Computed values

## Ta$_6$GeBi (Pmma)
r2SCAN meta-GGA results
density: 14.55 g/cm³
energy above competing phases: 201 meV/atom
cohesive energy: 6.70 eV/atom
states at Fermi level: 0.68 per eV per atom